Simulation summary

| crystal | space group | method | result |
|---|---|---|---|
| AuBaMg | P-62m | r2SCAN | calculated energy gap 0.00 eV |
| Ge<sub>3</sub>PtSc<sub>3</sub> | C2/m | r2SCAN | absorptive part of the interband relative permittivity at 3 eV 15; absorptive part of the interband relative permittivity at 5 eV 11 |
| O<sub>3</sub>PbZr | Pba2 | r2SCAN | n-type DOS effective mass 0.68 m_e; effective density of states at the conduction band edge at 300 K 1.4e+19 cm⁻³; spacing of the two lowest CBs 0.00 eV; hole effective mass 0.84 m_e; density-of-states mass m<sub>d</sub>* for holes 1.7 m_e; effective valence band density of states (300 K) 5.5e+19 cm⁻³ |
| Au<sub>2</sub>Ga<sub>4</sub>Sc<sub>3</sub> | C2/m | r2SCAN | interband ε<sub>2</sub> averaged over 800–2500 nm 33 |
| V4O7F5 | P1 | r²SCAN+U | closest V–O contact distance 1.60 Å; closest V–F contact distance 1.82 Å |
| KBr7 | Cmcm | r²SCAN+rVV10 shifted to the HSE06 gap | RI at 589 nm (along a) 1.90; refractive index for 589 nm light polarised parallel to the b-axis 2.90; c-axis refractive index at 589 nm 2.30 |
| C<sub>7</sub>H<sub>7</sub>ClN<sub>2</sub> | Cc | r²SCAN+rVV10 shifted to the HSE06 gap | energy at which direct absorption first reaches 1 per micrometre 4.53 eV; calculated absorption onset relative to the band gap 0.17 eV; energy at which direct absorption first reaches 10 per micrometre 4.57 eV; linear absorption coefficient (direct transitions, 589 nm) 0.00 per μm; ideal PCE at 0.5 μm absorber thickness (direct transitions only) 0.0 % |
| MgCuGa2 | Cmcm | r2SCAN | wavelength of the reflectance dip 720 nm; minimum reflectance of the dip 62 % |